First-principles data

the aqueous conversion of [Si(C4H4O6)(OH)3]⁻ (trigonal bipyramidal, singlet, ligand bound by 1 alcohol O and 1 carboxyl O, protonated at alcohol O and carboxyl O) to [Si(C4H3O6)(OH)2]⁻ (tetrahedral, singlet, ligand bound by 1 alcohol O and 1 carboxyl O, protonated at alcohol O), balanced by liquid water; ligand, in any protonation state: L-tartrate
functional: PBE0-D3(BJ)/SMD//B3LYP-D4 with no outer waters
remark: not checked against measurements
standard Gibbs free energy change at 25 °C: 16.5 kJ mol⁻¹

gas-phase reaction Si(iBu)(NMe2)3 → SiH(NMe2)3 + Me2C=CH2
functional: transition-state theory on CCSD(T)//PBE0-D3(BJ)
remark: not checked against measurements
log10 of the high-pressure-limit unimolecular rate constant k∞ in s⁻¹ at 200 °C: -22.5
log10 of the high-pressure-limit unimolecular rate constant k∞ in s⁻¹ at 300 °C: -16.3
log10 of the high-pressure-limit unimolecular rate constant k∞ in s⁻¹ at 400 °C: -11.9